Calculated properties

crystal; case; theory; remark; result
bare Cu(111) surface; "reaction Ru(EtCp)2 → Ru(EtCp)* + EtCp* (Ru(EtCp)2 = bis(ethylcyclopentadienyl)ruthenium) at a full inhibitor layer of imidazole (bound by imidazole → C3H3N2* + ½ H2; 6.1 per nm²), less one molecule per cell,, 1.48 nm² supercell, gas pressure 10 Pa"; transition-state theory on r2SCAN+rVV10; "not checked against measurements; a surface atom is drawn up, over an unknown barrier; from a constrained structure, not a true saddle; its electronic state is in doubt; with estimated vibrations"; "log₁₀ of the Arrhenius prefactor for the surface reaction starting from the adsorbed state, in s⁻¹, at 250 °C 13.9; log10 of the rate constant from the adsorbed state in s⁻¹ at 250 °C -31.6"
amorphous HfO2 surface of 6.7 OH/nm² carrying the O-MoO2Br* product of the MoO2Br2 step O-H* + MoO2Br2 → O-MoO2Br* + HBr; reaction MoO2Br* + H2 → MoHOBr(OH)*, 1.19 nm² supercell, gas pressure 10 Pa; transition-state theory on r2SCAN+rVV10; "not checked against measurements; one patch of a glass that a learned potential made; with estimated vibrations"; "log₁₀ of the Arrhenius prefactor for the surface reaction starting from the adsorbed state, in s⁻¹, at 250 °C 10.2; log10 of the rate constant from the adsorbed state in s⁻¹ at 250 °C -3.6"
bare W(110); "reaction AlMe2(OiPr) → AlC4H10O* + CH3* (AlMe2(OiPr) = isopropoxodimethylaluminium) at a full inhibitor layer of aniline (bound by aniline → C6H6N* + ½ H2; 2.7 per nm²), 1.48 nm² cell, gas at 10 Pa"; transition-state theory on r2SCAN+rVV10; "not checked against measurements; an unconfirmed saddle; the inhibitors move aside, over an unknown barrier; the top may be a constrained point on the way into the layer; with estimated vibrations"; "log₁₀ of the Arrhenius prefactor for the surface reaction starting from the adsorbed state, in s⁻¹, at 250 °C 13.1; log10 of the rate constant from the adsorbed state in s⁻¹ at 250 °C 1.9"
bare Ru(0001); "reaction RuO4 → RuO4* (between the inhibitors) at a full inhibitor layer of butanoic acid (bound by nPrCOOH → C4H7O2* + ½ H2; 6.3 per nm²), 1.57 nm² cell, gas at 10 Pa"; transition-state theory on r2SCAN+rVV10; "not checked against measurements; from a constrained structure, not a true saddle; the adsorbed precursor is ionized, so this holds only at about one per cell; the inhibitors move aside, over an unknown barrier; the top may be a constrained point on the way into the layer; with estimated vibrations"; "log₁₀ of the Arrhenius prefactor for the surface reaction starting from the adsorbed state, in s⁻¹, at 250 °C 12.1; log10 of the rate constant from the adsorbed state in s⁻¹ at 250 °C -12.9"
clean TiN(100); "reaction [C6H5O]* + MoCl5 → Cl* + [C6H5O]MoCl4 at a full inhibitor layer of phenol (bound by phenol → C6H5O* + ½ H2; 5.6 per nm²), less one molecule per cell,, 1.78 nm² supercell, gas pressure 10 Pa"; transition-state theory on r2SCAN+rVV10; "not checked against measurements; each molecule is taken to wait as the bound ion; from a constrained structure, not a true saddle; its electronic state is in doubt; the adsorbed precursor is ionized, so this holds only at about one per cell; the top may be a constrained point on the way into the layer; with estimated vibrations"; "log₁₀ of the Arrhenius prefactor for the surface reaction starting from the adsorbed state, in s⁻¹, at 400 °C 12.2; log10 of the rate constant from the adsorbed state in s⁻¹ at 400 °C -0.5"
bare Mo(110) surface; "reaction InCp → In* + C5H5* (InCp = (cyclopentadienyl)indium) at a full inhibitor layer of (dimethylamino)trimethylsilane (bound by SiMe3(NMe2) → SiC5H14N* + ½ H2; 2.0 per nm²), 1.54 nm² supercell, gas pressure 10 Pa"; transition-state theory on r2SCAN+rVV10; "not checked against measurements; a higher saddle may lie on the way; from a constrained structure, not a true saddle; the inhibitors move aside, over an unknown barrier; the top may be a constrained point on the way into the layer; with estimated vibrations"; "log₁₀ of the Arrhenius prefactor for the surface reaction starting from the adsorbed state, in s⁻¹, at 250 °C 12.1; log10 of the rate constant from the adsorbed state in s⁻¹ at 250 °C 7.0"